Simulation summary

Formula  Space group  Case  Functional  Remark  Valence-band discontinuity ΔEv seen by holes from cubic SiC (HSE06 hybrid functional) [eV]
TlAgV2O6  C2/c  (100) surface, against: SiC  band alignment (HSE06, as a correction to r2SCAN)  about 2.0 eV more on a face of like energy  -0.03